Simulation summary

Compound  Space group  System  Method  Result
C15 ZrZn2  Fd-3m  uniaxially strained by -1% along [001]  DFT (PBEsol)  phonon-limited resistivity at 300 K 69.1 μΩ cm
Mg3ZnO4  P4/mmm  -1.6% biaxial strain in the (001) plane  PET-MAD-S 1.6 (machine-learned potential)  volume 9.2 Å³ per atom